DFT results

Crystal  Space group  Case  Functional  Remark  Result
CH3COCHCOCH3 adsorbate layer on the ruthenium (0001) surface  -  1.02 nm² cell, acac: acetylacetonate  rev-vdW-DF2  -  work function (3.9 per nm²) 2.83 eV; mean Bader charge per adsorbate (3.9 per nm²) -0.73 e; work function (4.9 per nm²) 4.27 eV; mean Bader charge per adsorbate (4.9 per nm²) -0.55 e
initially clean Cu(100) after adsorption of 3.9 Cl atoms per nm²  -  lateral cell area of 1.01 nm²  rev-vdW-DF2//r2SCAN+rVV10  r2SCAN+rVV10 missed its lab check on level shifts  work function 5.07 eV; change in work function from the unmodified surface 0.32 eV
an adlayer of atomic H on Al-terminated γ-TiAl(110)  -  1.37 nm² cell  rev-vdW-DF2  -  work function (0.7 per nm²) 4.25 eV; mean Bader charge per adsorbate (0.7 per nm²) -0.81 e; work function (2.2 per nm²) 4.18 eV; mean Bader charge per adsorbate (2.2 per nm²) -0.81 e; work function (4.4 per nm²) 4.07 eV; mean Bader charge per adsorbate (4.4 per nm²) -0.83 e
PtAl  P213  free-standing 1.03 nm thick (110) film, 18 atomic layers, both faces Al-terminated and cut 0.65 Å above the next Al/Pt layer  PBEsol on rescaled r2SCAN geometries  this method missed its lab check on elements' work functions  work function 4.66 eV
CH3 adsorbed on Ni(111)  -  simulation cell of 0.85 nm² in the surface plane  rev-vdW-DF2  -  work function (5.9 per nm²) 4.02 eV; mean Bader charge per adsorbate (5.9 per nm²) -0.30 e; work function (7.1 per nm²) 4.12 eV; mean Bader charge per adsorbate (7.1 per nm²) -0.29 e; work function (8.3 per nm²) 4.23 eV; mean Bader charge per adsorbate (8.3 per nm²) -0.28 e
pseudomorphic Ni on Ag(110)  -  2 monolayers  r2SCAN+rVV10  two layers have merged into one denser, buckled layer  work function 5.03 eV; shortest distance from the first layer to substrate Ag 2.76 Å; Bader charge per atom of the first layer 0.05 e; magnitude of the top layer's Hirshfeld spin moment per atom 0.88 μB; top layer's d-band centre relative to the Fermi level -1.74 eV
hexagonal cobalt (Co)  P6_3/mmc  unsupported 0.43-nm-thick nanosheet with (10-10) faces, made, 4 atomic layers, Co termination top and bottom, bulk-truncated d_12 = 0.71 Å  DFT-PBEsol  this method missed its lab check on elements' work functions  work function 4.86 eV
an adlayer of OH on Si-terminated TiSi(210) (axes b < c < a)  -  0.97 nm² cell  rev-vdW-DF2  the surface itself rearranges; lies above a mixture of thinner and denser layers in rev-vdW-DF2  work function (14.4 per nm²) 3.33 eV; mean Bader charge per adsorbate (14.4 per nm²) -0.79 e